Simulation summary

aqueous [Ni(CH4N2O)(H2O)5]²⁺, octahedral, triplet, ligand bound by 1 carbonyl O; ligand, in any protonation state: urea by ωB97M-V/SMD//B3LYP-D4 with 12 explicit outer waters (remark: a structure keeps a stray imaginary mode) => net IAO charge on the outer-sphere waters 0.44 e
monoanion [Hf(C<sub>6</sub>H<sub>4</sub>O<sub>2</sub>)(OH)<sub>3</sub>(H<sub>2</sub>O)]⁻ in water solution, octahedral, singlet, ligand bound by 2 phenolic O; ligand, in any protonation state: catecholate by ωB97M-V/SMD//B3LYP-D4 with 12 explicit outer waters => net IAO charge on the outer-sphere waters -0.33 e
[ZrF<sub>4</sub>(H<sub>2</sub>O)<sub>4</sub>](aq), dodecahedral ligand environment, total spin 0 by ωB97M-V/SMD//B3LYP-D4 with 12 explicit outer waters => net IAO charge on the outer-sphere waters 0.21 e
[RuOF<sub>4</sub>(H<sub>2</sub>O)](aq), geometry: octahedral, multiplicity: 3 by ωB97M-V/SMD//B3LYP-D4 with 12 explicit outer waters (remark: spin-contaminated) => net IAO charge on the outer-sphere waters 0.31 e
aqueous [WO2(C2H4O2)2(OH)2], octahedral, singlet, ligand bound by 2 carboxyl O, protonated at carboxyl O ×2; ligand, in any protonation state: acetate by ωB97M-V/SMD//B3LYP-D4 with 12 explicit outer waters => net IAO charge on the outer-sphere waters 0.01 e
monoanion [VO<sub>2</sub>(C<sub>3</sub>H<sub>2</sub>O<sub>4</sub>)(H<sub>2</sub>O)]⁻ in water solution, trigonal bipyramidal, singlet, ligand bound by 2 carboxyl O; ligand, in any protonation state: malonate by ωB97M-V/SMD//B3LYP-D4 with 12 explicit outer waters => net IAO charge on the outer-sphere waters -0.08 e
monoanion [VOCl(OH)<sub>2</sub>(H<sub>2</sub>O)]⁻ in water solution, trigonal bipyramidal, doublet by ωB97M-V/SMD//B3LYP-D4 with 12 explicit outer waters => net IAO charge on the outer-sphere waters -0.25 e
monoanion [BF(OH)<sub>3</sub>]⁻ in water solution, tetrahedral configuration, multiplicity 1 by ωB97M-V/SMD//B3LYP-D4 with 12 explicit outer waters => net IAO charge on the outer-sphere waters -0.27 e